Formula; Symmetry; System; Theory; Remark; Result
Rh3Cu; I4/mmm; -; HSE06; -; density of electronic states g(E) within roughly 0.4 eV on either side of the Fermi level 0.739 states/eV per atom
InGa4As2Sb3; Cm; substitutional selenium on the antimony site (Se(Sb)) (next to 4 Ga), 1 in every 9 substituted; SOGGA; doubtful: it includes the strain energy of another functional's geometry; substitution energy E_sub -0.15 eV
K2NaTiOF5; I4mm; neutral sodium-on-potassium antisite (Na(K)), 30-atom simulation cell, with respect to the elemental phases; HSE06; doubtful: it includes the strain energy of another functional's geometry; defect formation enthalpy ΔH_f 0.64 eV
HfTi4MoN6; C2/m; -; PBEsol; -; density of electronic states g(E) within roughly 0.4 eV on either side of the Fermi level 0.401 states/eV per atom
MnIr4; I4/m; -; r²SCAN; not the ground state; "c13 203.7 GPa; c33 471.1 GPa; c44 223.1 GPa; max. atomic spin moment m_s 3.630 μ_B; ν_H 0.245; longitudinal wave speed c_L in a polycrystal 5.267 km/s"
Sn2PbCd2S5; C2/m; -; PBEsol; -; volume per atom 22.6 Å3/atom
Rb2GeAs2; Ibam; S substituting for As, 1 in 12; HSE06; -; "calculated max. energy gap near E_F 0.814 eV; calculated occupied-unoccupied gap 0.814 eV; total spin moment m_s of the cell 1 μ_B; max. atomic spin moment m_s 0.193 μ_B"
Fe2Al(001) surface; I41/amd; 16.7-Å-thick slab; PBEsol; -; surface energy per unit area 1.92 J/m^2
Ti2WRh; -; (110) surface slab, around 9 Å in thickness; PBEsol; -; "lattice parameter a 4.371 Å; b lattice parameter 6.256 Å; ⟨d_NN⟩ 2.616 Å; thickness d from the bottommost to the topmost atom 6.490 Å"
FeOs3In12; Amm2; -; PBEsol; -; "photon energy at which the absorption coefficient reaches 10 μm⁻¹ 0.850 eV; reflectance R at λ = 589 nm 47.79 %; index of refraction at 589 nm 4.798; extinction coefficient k at 589 nm 1.772; index of refraction at 193 nm 0.826; extinction coefficient k at 193 nm 2.477"
Pt3Ni4; R-3m; (11-20) surface, 6.6 Å film; PBEsol; -; surface energy per unit area 2.26 J/m^2
beta-CoGa; -; substitutional aluminum on the cobalt site (Al(Co)), 1 in every 16 substituted; WC; -; "density of electronic states g(E) within roughly 0.4 eV on either side of the Fermi level 0.570 states/eV per atom; degree of spin polarisation around E_F 10.54 %; total spin moment m_s of the cell 3.985 μ_B; max. atomic spin moment m_s 0.386 μ_B"
ε-Ti2N; P42/mnm; (101) surface, 5.1 Å film; HSE06; doubtful: it includes the strain energy of another functional's geometry; surface energy per unit area 2.65 J/m^2
ZrPd2In; -; (110) film, about 9 Å thick, with Sn for the outermost In; v2-sregTM; -; E_vac − E_F 4.15 eV
YScAu2Ge2; P3m1; (11-20) surface, 4.4 Å film; PBEsol; -; E_vac − E_F 4.30 eV
CaLaCuGa; -; (110) surface slab, approx. thickness 10 Å, Mg instead of the outermost Ca; vdW-DF; -; E_vac − E_F 2.85 eV